{"formula": "aminated monoclinic HfO2(001), with 3.8 bridging NH2 and 3.8 bridging OH per nm²", "case": "recoil ejection of Hf(NH2) from the surface, kick along the outward normal to the group Hf(NH2) as a whole with ligands that it shared with its neighbours, which has 5 Hf-O and 1 N-Hf bonds to the surface and whose Hf lies 2.15 Å below the highest atom, 1.06 nm² cell at 0 K, one trajectory after a recoil of 14.65 eV, the departing fragment being the kicked atoms with any ligands that hung on them, less any that have broken away", "xc": "r²SCAN molecular dynamics", "remark": "may be off, as the trajectory didn't conserve energy well", "fragment rise at 176.8 fs [angstrom]": 3.51, "fragment rise at 222.08 fs [angstrom]": 4.01, "fragment rise at 273.07 fs [angstrom]": 4.51, "fragment rise at 337.57 fs [angstrom]": 5.00, "fragment rise at 406.41 fs [angstrom]": 5.50}